Computed values

crystal  symmetry  functional  lattice mismatch strain on ZnO(0001) (best symmetry-preserving match) [%]  minimum coincidence cell area A_min on ZnO(0001) for misfit up to 2% [Å²]  misfit strain ε on Ni(001) (optimal simple match with symmetry preserved) [%]  in-plane strain for the best simple epitaxial match to (0001)-oriented ZnO [%]
Cs2MnCl4  I4/mmm  r2SCAN+U+rVV10  3.9  54  3.9  3.9